DFT results

Crystal & Space group & System & Method & Remark & Result \\
\hline
Co9Se8 & I4/mmm & neutral Co interstitial, 34-atom cell, Co-rich & rev-vdW-DF2 & doubtful: it includes the strain energy of another functional's geometry & defect formation energy 1.4 eV \\
GaMg$_{4}$Rh & I4/mcm & - & r2SCAN & - & lattice constant a 6.504 Å; lattice constant c 10.85 Å \\